(01-12) surface of α-AlF3 at its pentacoordinate site, reaction Al* + 3 F* + CH4(g) → Al vacancy + AlF2(CH3)(g) + HF(g) at a top Al atom (originally bonded to 5 F), A = 1.92 nm² per surface cell | ωB97M-V//r2SCAN+rVV10 (remark: r2SCAN+rVV10 missed its lab check on which materials etch) | ΔE_rxn per atom removed (overall reaction) 7.15 eV
bulk CuCl2 crystal [C2/m], etch reaction CuCl2(s) + pyridine(g) → CuCl2(py)(g) (py = pyridine) | HSE06-D3(BJ)//r2SCAN+rVV10 (remark: only r2SCAN+rVV10 has a lab check's verdict) | ΔE_rxn per atom removed (overall reaction) 0.57 eV
clean amorphous HfO2 surface, reaction Hf* + 4 CH3COOH(g) → Hf vacancy holding 4 H + Hf(CH3COO)4(g) at a top Hf atom (originally bonded to 5 O), A = 1.19 nm² per surface cell | HSE06-D3(BJ)//r2SCAN+rVV10 (remark: r2SCAN+rVV10 missed its lab check on which materials etch; one patch of a glass that a learned potential made) | ΔE_rxn per atom removed (overall reaction) -3.25 eV
bulk HfF4 crystal [C2/c], etch reaction HfF4(s) + CF3COOH(g) → HfF3(CF3COO)(g) + HF(g) | HSE06-D3(BJ)//r2SCAN+rVV10 (remark: only r2SCAN+rVV10 has a lab check's verdict) | ΔE_rxn per atom removed (overall reaction) 2.64 eV
bulk CoCl2 crystal [R-3m], etch reaction CoCl2(s) + NH3(g) → CoCl2(NH3)(g) | RPBE//r2SCAN+rVV10 (remark: only r2SCAN+rVV10 has a lab check's verdict) | ΔE_rxn per atom removed (overall reaction) -0.13 eV
fluorinated (0001)-oriented alpha-phase Al2O3, fluorine areal density 10.2×10¹⁴ cm⁻², reaction Al* + 3 F* + SiBr4(g) → Al vacancy + AlF2Br(g) + SiFBr3(g) at a top Al atom (originally bonded to 3 F and 3 O), rebuilt surface structure, A_cell = 1.37 nm² | HSE06-D3(BJ)//r2SCAN+rVV10 (remark: r2SCAN+rVV10 missed its lab check on which materials etch; the starting site has a lower form; the surface has many rebuilt forms, and lower ones may exist) | ΔE_rxn per atom removed (overall reaction) 4.27 eV
(100) facet of HfF4, reaction Hf* + 4 F* + 2 CO(g) → Hf vacancy + HfF4(CO)2(g) at a top Hf atom (originally bonded to 6 F), A = 1.52 nm² per surface cell | RPBE//r2SCAN+rVV10 (remark: not checked against measurements) | ΔE_rxn per atom removed (overall reaction) 0.65 eV
fluorinated bixbyite In2O3(111), with 3.4 F per nm², reaction In* + 3 F* + CO(g) → In vacancy + InF3(CO)(g) at a top In atom (originally bonded to 3 O and 3 F), 1.78 nm² cell | HSE06-D3(BJ)//r2SCAN+rVV10 (remark: not checked against measurements) | ΔE_rxn per atom removed (overall reaction) 5.67 eV